Computed values

| Compound | Symmetry | Case | Method | Remark | Result |
|---|---|---|---|---|---|
| ruthenium aluminide | Pm-3m | indium atoms randomly occupying ruthenium lattice sites, c = 2.8/100 per lattice site, or 6% relative to Ru sites only, static ions, directional average | LDA + Kubo-Greenwood on PBEsol geometries | - | residual (zero-temperature) resistivity 20.8 μΩ cm; ρ_res/c (c = defect concentration) 7.3 μΩ cm per % of sites |
| iridium | Fm-3m | ruthenium atoms randomly occupying iridium lattice sites, 12.0 defects per 100 lattice sites, static lattice, directionally averaged | r2SCAN + Kubo-Greenwood on PBEsol geometries | spin-orbit coupling, which is left out, would probably raise it | residual (zero-temperature) resistivity 1.8 μΩ cm; ρ_res/c (c = defect concentration) 0.15 μΩ cm per % of sites |
| amorphous W60Si15C25 | - | melt-quenched, atoms at rest | PBEsol + Kubo-Greenwood | the same calculation in r2SCAN missed its lab check on glasses; a learned potential made the glass | ρ(T → 0) 161 μΩ cm |
| Ru36Al24N40 (amorphous) | - | prepared by melt quenching, static atoms | LDA + Kubo-Greenwood on PBEsol geometries | the same calculation in r2SCAN missed its lab check on glasses; the true value may be far higher, owing to localization; some light atoms bonded to each other; its elements have begun to separate, so it may depend on the cell's size; a learned potential made the glass | ρ(T → 0) 341 μΩ cm |
| tungsten | Im-3m | zirconium atoms randomly occupying tungsten lattice sites, 12.0 defects per 100 lattice sites, static lattice, directionally averaged | r2SCAN + Kubo-Greenwood on PBEsol geometries | spin-orbit coupling, which is left out, would probably raise it | residual (zero-temperature) resistivity 18.7 μΩ cm; ρ_res/c (c = defect concentration) 1.6 μΩ cm per % of sites |
| Rh35Ta65 (amorphous) | - | prepared by melt quenching, static atoms | LDA + Kubo-Greenwood on PBEsol geometries | the same calculation in r2SCAN missed its lab check on glasses; a learned potential made the glass | ρ(T → 0) 130 μΩ cm |
| copper | Fm-3m | iodine atoms randomly occupying copper lattice sites, 2.9 defects per 100 lattice sites, static lattice, directionally averaged | PBEsol + Kubo-Greenwood | - | residual (zero-temperature) resistivity 21.6 μΩ cm; ρ_res/c (c = defect concentration) 7.5 μΩ cm per % of sites |
| ruthenium | P6_3/mmc | iridium atoms randomly occupying ruthenium lattice sites, 25.0 defects per 100 lattice sites, static lattice, directionally averaged | LDA + Kubo-Greenwood on PBEsol geometries | the extrapolation to zero broadening is over 20% unsure; spin-orbit coupling, which is left out, would probably raise it | residual (zero-temperature) resistivity 3.7 μΩ cm; ρ_res/c (c = defect concentration) 0.15 μΩ cm per % of sites |